DFT results

Cd2HgS3 (space group P3m1)
functional: Stillinger-Weber (force field)
shear modulus (Hill average): 35.15 GPa
Young's modulus (Hill average): 89.00 GPa
elastic constant C11: 113.5 GPa
elastic constant C12: 39.57 GPa
elastic constant C13: 36.74 GPa
elastic constant C33: 117.9 GPa

InAl2AsSb2 (space group Cm), lattice fixed to that of GaAl2AsSb2
functional: MACE-MPA-0 (machine-learned potential)
shear modulus (Hill average): 22.57 GPa
Young's modulus (Hill average): 61.17 GPa
Poisson's ratio (Hill average): 0.355
longitudinal speed of sound in a polycrystal: 4.524 km/s
transverse speed of sound in a polycrystal: 2.145 km/s
elastic Debye temperature: 238.1 K

In8Se5S3 (space group Cm)
functional: PET-OMat-S+D3(BJ) (machine-learned potential)
shear modulus (Hill average): 14.96 GPa
Young's modulus (Hill average): 38.11 GPa
Poisson's ratio (Hill average): 0.274

SrAl2HfO6 (space group P4/mmm)
functional: PBEsol
shear modulus (Hill average): 141.4 GPa
Young's modulus (Hill average): 346.0 GPa
elastic constant C11: 380.6 GPa
elastic constant C12: 140.8 GPa
elastic constant C13: 111.6 GPa